A top Sr atom (originally bonded to 7 F) carrying 1 acnac (the surface has 1 F fewer; acnac = 4-iminopent-2-en-2-olate) on SrF2(111) (1.29 nm² cell) was studied in r2SCAN+rVV10, where its Bader charge on Sr equals 1.71 e, its sum of the Bader charges of the ligands equals -0.84 e, its outward relaxation of the Sr atom equals 0.14 angstrom, its shortest Sr–surface bond length equals 2.50 angstrom and its number of bonds still linking the Sr atom to the surface equals 6.
AgAuTe4 (P2/c) (r2SCAN structure, axes b < a < c) was studied in PBEsol (remark: without dispersion, so weakly bound layers or chains may lie too far apart; its Fermi surface is small, so slight doping could change this greatly; it has a gap, or nearly one, in some functional, so may be no metal), where its ratio λ/⟨σ⟩ of mean free path to direction-averaged conductivity (constant λ) equals 333 ×10⁻¹⁶ Ω m².
Sn(NMe2)4 adsorbed on Si(100)-(2×1), with one H on each dimer atom (coverage 0.85 per nm², intact) was studied in rev-vdW-DF2//r2SCAN+rVV10 (remark: not checked against measurements; at best metastable, as a reacted form is lower in r2SCAN+rVV10), where its energy of adsorption, negative when adsorption is favorable equals -0.60 eV.
The etch step *Al + *OH + HBr(g) → *Al-Br + H2O(g) (HBr turning OH into H2O) on AlN(10-10) with all top-layer Al and N atoms singly terminated by OH and H, respectively (0.93 nm² slab model) was studied in HSE06-D3(BJ)//r2SCAN+rVV10 (remark: not checked against measurements; a barrierless path may exist; a higher saddle may lie on the way; the saddle covers only a later part of the step; the surface is metastable, as it has a lower form), where its activation energy relative to the start of the reaction path equals 0.73 eV and its transition-state energy relative to the separated reactants equals -0.22 eV.
An O atom (bonded to 2 Ga and 1 Zn; 3.52 Å from the defect) at an O vacancy (charge +2; the missing O was bonded to 1 In, 1 Ga and 1 Zn; nearest metals Zn at 1.9 Å, In at 2.2 Å, Ga at 2.5 Å, Ga at 3.2 Å and Ga at 3.3 Å) in a-InGaZnO4 (low density, 4.75 g/cc) was studied in r2SCAN (remark: such values missed their lab check; a learned potential made the glass), where its nuclear quadrupole coupling constant C_Q of ¹⁷O equals -5.04 MHz and its quadrupole asymmetry parameter η equals 0.49.
Within transition-state theory on rev-vdW-DF2//r2SCAN+rVV10, the reaction [C4H10O3P]* + Mo(CO)6 → [C4H10O3P]Mo(CO)5* + CO at a full inhibitor layer of butylphosphonic acid (bound by BuPO3H2 → PC4H10O3* + ½ H2; 5.9 per nm²) on bare Mo(110) (1.54 nm² cell, gas at 10 Pa) (remark: not checked against measurements; from a constrained structure, not a true saddle; its electronic state is in doubt; with estimated vibrations) is found to have an Arrhenius E_a of the reaction from the adsorbed state at 250 °C of 6.16 eV and a log10(k/s⁻¹) from the adsorbed state at 250 °C of -50.4.
A C atom (bonded to H and 2 C, and to 3 W of the surface) of intact adsorbed Ru(EtCp)2 on bare W(110) (coverage 0.88 per nm²) was studied in RPBE ΔSCF on r2SCAN+rVV10 geometries (remark: not checked against measurements; partly dissociated, with a bond stretched by over 18%), where its carbon 1s core-electron binding energy plus the adsorbate-free surface's work function, relative to C bonded to H, 2 C and Ru in gas-phase bis(ethylcyclopentadienyl)ruthenium(II) (1.43, 1.43 and 2.18 Å from its heavy neighbours) equals -0.39 eV.
Within PBEsol ΔSCF on r2SCAN+rVV10 geometries, a C atom (in C4H10OSi; bonded to 2 H, C and Si) of the adsorbed product of the step O-H* + O-Si(nPr)(OMe)2* → (O)2Si(nPr)(OMe)* + MeOH (earlier: Si(nPr)(OMe)3 binds at O-H and loses OMe as MeOH) on SiO2 (amorphous, 4.1 surface OH per nm²) (surface coverage 0.69 nm⁻²) (remark: not checked against measurements; one small patch, and a learned potential made the glass; the surface is metastable, as it has a lower form; the product may have lower forms) is found to have a core-level C 1s binding-energy shift (relative to C bonded to 2 H, C and Si in gaseous Si(nPr)(OMe)3) of 0.38 eV.
ReF6 on unpassivated, bare Cu(111) (non-dissociative adsorption, θ = 1.14 nm⁻²) was studied in vdW-DF2 (remark: the same calculation in r2SCAN+rVV10 missed its lab check), where its energy of adsorption, negative when adsorption is favorable equals -1.52 eV.
Within HSE06+rVV10 on r2SCAN+rVV10 geometries, single Ag atom on free-standing monolayer 1H-MoSe2 with a single Mo vacancy (remark: the same calculation in r2SCAN+rVV10 missed its lab check) is found to have an E_b at the lowest-energy site, relative to the free atom (positive = bound) of 3.78 eV and an energy at the most stable site relative to an adatom on the pristine sheet of -3.05 eV.
Within PBEsol, a (001)-oriented SrTiO3/LaAlO3 perovskite superlattice (3 and 1 cation planes in turn, stress-free, space group P4bm, pseudocubic axes a ≤ b, single domain at 0 K and fixed strain) (remark: the same calculation in r2SCAN+rVV10 missed its lab check; omits the quantum motion that keeps real SrTiO3 non-polar) is found to have a relative permittivity perpendicular to the layers, evaluated between ±1 MV/cm of 41.5, a polarization induced by 1 MV/cm (normal to the layers, in the stiffer sense) of 3.47 μC/cm², an energy density stored at 1 MV/cm (normal to the layers, in the stiffer sense) of 1.71 J/cm³, a polarization induced by 1 MV/cm (normal to the layers, in the softer sense) of 3.69 μC/cm² and an energy density stored at 1 MV/cm (normal to the layers, in the softer sense) of 1.86 J/cm³.
the Cr + Lu system (two neutral atoms in free space) (lowest electronic state found, unrestricted calculation) was studied in scalar-relativistic r2SCAN, where its net number of unpaired electrons at 0.3 Å equals 1, its net number of unpaired electrons at 0.35 Å equals 1, its net number of unpaired electrons at 0.4 Å equals 1, its net number of unpaired electrons at 0.45 Å equals 1, its net number of unpaired electrons at 0.5 Å equals 1 and its net number of unpaired electrons at 0.6 Å equals 1.
Within PBE0-D3(BJ)/SMD//B3LYP-D4 with no outer waters, the aqueous equilibrium [Al(H2O)6]³⁺ + CH3O3S⁻ ⇌ [Al(CH3O3S)(H2O)5]²⁺ + H2O (ligand, in any protonation state: methanesulfonate) (remark: the same calculation in ωB97M-V/SMD missed its lab check; the method's mean absolute error on like measurements is 8.8 log units) is found to have a binding constant expressed as log10 K at 25 °C of 5.2.
Within scalar-relativistic PBE0, the Al + Hg system (two neutral atoms in free space) (lowest-energy electronic solution found, vs. two non-interacting atoms) (remark: not checked against measurements) is found to have an interatomic potential energy U(r) at r = 1.2 Å of 54.54 eV, an interatomic potential energy U(r) at r = 1.3 Å of 36.04 eV, an interatomic potential energy U(r) at r = 1.4 Å of 24.00 eV, an interatomic potential energy U(r) at r = 1.5 Å of 16.05 eV, an interatomic potential energy U(r) at r = 1.6 Å of 10.72 eV and an interatomic potential energy U(r) at r = 1.8 Å of 4.618 eV.
the gas-phase reaction Fe(CO)4 → Fe(CO)3 + CO was studied in a collision-limit estimate on r2SCAN-D4//PBE0-D3(BJ) (remark: not checked against measurements; a ground state's spin is unsure), where its log₁₀ of the upper-bound high-pressure-limit rate coefficient in s⁻¹ at 200 °C equals 0.0, its log₁₀ of the upper-bound high-pressure-limit rate coefficient in s⁻¹ at 300 °C equals 3.1 and its log₁₀ of the upper-bound high-pressure-limit rate coefficient in s⁻¹ at 400 °C equals 5.4.
Within HSE06, Cr on Ge's site in cristobalite-like GeSe2 (I-42d) (with the pure elements as reservoirs) (remark: a hybrid suits this metal reservoir poorly; not checked against measurements) is found to have a formation energy with the Fermi level at midgap of 0.09 eV, a q minimizing the formation energy E_f(q) at E_F = E_g/2 above the VBM of -1 e, a defect formation energy of the +1 charge state for E_F at the valence band edge of 0.36 eV, a defect formation energy of the 0 charge state for E_F at the valence band edge of 0.39 eV, a defect formation energy of the -1 charge state for E_F at the valence band edge of 1.33 eV and a defect formation energy of the -2 charge state for E_F at the valence band edge of 3.22 eV.
Within RPBE//rev-vdW-DF2, Mo(OH)Cl4* dissociation to MoOCl4* and H* on Mo/Si-terminated t-MoSi2(110) (remark: this method puts whole depositions too far uphill) is found to have a reaction energy relative to isolated adsorbed species, without coadsorbate interactions of 0.09 eV.
The reaction O-H* + Hf(MeCp)2Me(OMe) → O-Hf(MeCp)2Me* + MeOH (Hf(MeCp)2Me(OMe) = methoxo(methyl)bis(methylcyclopentadienyl)hafnium) on amorphous Al2O3 with 7.2 OH per nm² (2.22 nm² cell) was studied in HSE06-D3(BJ)//r2SCAN+rVV10 (remark: r2SCAN+rVV10 missed its lab check on barriers; a lower path may exist; one patch of a glass that a learned potential made; the slab has a lower form), where its transition-state energy relative to the separated reactants equals -0.82 eV.
Within LDA, wurtzite AlN with 8.33% Sc on the cation sublattice (zero stress, one Al44Sc4N48 special quasirandom structure (SQS), single-domain) is found to have an elastic tensor component C11 of 368 GPa, an elastic tensor component C12 of 148 GPa, an elastic tensor component C13 of 124 GPa, an elastic tensor component C33 of 315 GPa and an elastic tensor component C44 of 110 GPa.
Within HSE06 on r2SCAN geometries, InP:Si (F-43m, [Si] = 1.2×10²¹ cm⁻³, 6.25% of the In sublattice) (neutral dopant repeated periodically, cell clamped at the dopant-free r2SCAN+rVV10 lattice, SO coupling ignored) (remark: not checked against measurements) is found to have a ratio of free-electron concentration to dopant concentration of 1 and a calculated forbidden energy gap of the dopant-free host of 1.389 eV.
Within RPBE//rev-vdW-DF2, the reaction CH3CH(CH3)NCCHNC(CH)CH3* → CH3CH(CH3)NCCHNC(C)CH3* + H* on Al/Co-terminated CoAl(110) (remark: the program warned about an electronic state) is found to have an E_TS − E_IS, with the adsorbed reactant as initial state of 0.85 eV.
An O atom (bonded to 4 In; 2.96 Å from the defect) at an O vacancy holding one H (charge -1; as H on metal; the missing O was bonded to 4 In; nearest metals In at 2.2 Å, In at 2.2 Å, In at 2.2 Å, In at 2.3 Å and In at 3.6 Å) in amorphous In-Ga-Zn oxide (In:Ga:Zn = 10:1:1) was studied in HSE06 on r2SCAN geometries (remark: such values missed their lab check; a learned potential made the glass; it may ionize in a larger cell; metals trap two of the electrons, and in HSE06 such forms are almost never as stable as charge +1), where its nuclear quadrupole coupling constant C_Q of ¹⁷O equals 2.23 MHz.
Within harmonic transition-state theory on optB88-vdW//rev-vdW-DF2, the elementary step Rh(CO)4* + * → Rh(CO)3* + CO* on Rh(111) (remark: the same calculation in rev-vdW-DF2 missed its lab check on barriers; no saddle, as the path falls straight to the products) is found to have a log10 of the site-normalized backward rate constant in s⁻¹ at unit coverages, 300 °C of 8.5.
Ga7Cs (#166) (r²SCAN geometry) was studied in LAK, where its specific Sharvin conductance, (0001) plane equals 0.0489 ×10¹⁵ S/m², its specific Sharvin conductance, (10-10) plane equals 0.166 ×10¹⁵ S/m², its specific Sharvin conductance, (11-20) plane equals 0.167 ×10¹⁵ S/m² and its specific Sharvin conductance, (10-11) plane equals 0.163 ×10¹⁵ S/m².